Within HSE06+D3(BJ), TiZrSnS2Se4 (space group Cm, #8) (remark: doubtful: it includes the strain energy of another functional's geometry) is found to have a formation energy of -1.11 eV per atom.
Within DFT-r2SCAN, MgSiPAs (space group I212121) is found to have a formation energy of -0.47 eV per atom.
Y4MoAl3 (space group I4/mmm, #139) was studied in OFR2, where its formation energy equals -0.25 eV per atom.
MgLa2O4 (space group Imma, #74) was studied in vdW-DF-cx (remark: doubtful: it includes the strain energy of another functional's geometry), where its formation energy equals -3.23 eV per atom.
BaMgSi (space group Pnma, #62) was studied in DFT-r2SCAN, where its formation energy equals -0.42 eV per atom.
Cd2Ta2O7 (space group Fd-3m) was studied in DFT-r2SCAN, where its formation energy equals -2.50 eV per atom.
Within DFT-PBEsol, Sr2CaTe3 (space group P-3m1) is found to have a formation energy of -1.70 eV per atom.
Sr2GeS4 (space group P21/m, #11) was studied in DFT-PBEsol, where its formation energy equals -1.46 eV per atom.
Within DFT-HSE06, Cd4S3Se (space group I4/mmm, #139) is found to have a formation energy of -0.63 eV per atom.
Within MACE-MPA-0 (machine-learned potential), TaAlRu4 (space group F-43m) is found to have a formation energy of 0.02 eV per atom.
Within DFT-r2SCAN, Cu2PbO2 (space group C2/c, #15) is found to have a formation energy of -0.80 eV per atom.
Ba2Ca2SiGeS8 (space group Pm, #6) was studied in DFT-HSE06, where its formation energy equals -1.66 eV per atom.
InGa (space group P4/mmm, #123) was studied in DFT-r2SCAN, where its formation energy equals 0.11 eV per atom.
WRuCu2 (space group I-4m2, #119) was studied in DFT-r2SCAN, where its formation energy equals 0.18 eV per atom.
Within DFT (LDA), CsRbV2N4 (space group F-43m) (remark: doubtful: it includes the strain energy of another functional's geometry) is found to have a formation energy of -1.06 eV per atom.
NbVPt8 (space group Cmmm, #65) was studied in DFT-r2SCAN, where its formation energy equals -0.37 eV per atom.